First-principles data

1. N2OTiZr(010) surface (space group #9), 10.8 Å slab: PBEsol (remark: doubtful: it includes the strain energy of another functional's geometry) surface formation energy 1.5 J/m2
2. O4TiV(010) surface (space group #65), 9.8 Å slab: BLYP (remark: doubtful: it includes the strain energy of another functional's geometry) surface formation energy 0.3 J/m2